Al (Im3̄m)
functional: r2SCAN
remark: doubtful
energy relative to the hcp structure: 82.68 meV/atom

Ru (Im-3m)
functional: AM05
remark: doubtful: it includes the strain energy of another functional's geometry
energy relative to the hcp structure: 667.7 meV/atom